Calculated properties

Within transition-state theory on rev-vdW-DF2//r2SCAN+rVV10 (no better than guessing on published processes), the initial uptake of tetrakis(dimethylamido)hafnium after the inhibitor aniline (100 Pa; a full layer wherever it stays) on uncovered W(110) compared with OH/NH-terminated β-Si3N4(0001) (6.0 and 6.0 per nm² respectively) (under 10 Pa of precursor) (remark: this method missed its lab check on sticking probabilities; first steps on ideal surfaces, not a film's selectivity; the slab has a lower form; this approach missed its lab check on selectivity; uptake on W(110) is rough) is found to have a log10 of the uptake rate on W(110) over that on hydroxylated Si3N4 (150 °C) of -6.3, a log10 of the uptake rate on W(110) over that on hydroxylated Si3N4 (250 °C) of -7.1 and a log10 of the uptake rate on W(110) over that on hydroxylated Si3N4 (350 °C) of -7.4.
An O atom (bonded to 1 Ga and 2 Zn; 3.12 Å from the defect) at an O vacancy (charge 0; the missing O was bonded to 1 Ga and 2 Zn; nearest metals Zn at 1.6 Å, Ga at 1.7 Å, Zn at 1.8 Å, Zn at 2.7 Å and Zn at 3.3 Å) in non-crystalline InGaZnO4 was studied in r²SCAN (remark: not checked against measurements; a learned potential made the glass; with the core hole its sign may differ), where its initial-state O 1s binding-energy shift (relative to its element's mean in the defect-free film) equals -0.28 eV and its initial-state O 1s binding-energy shift (relative to the same atom without the defect) equals 0.14 eV.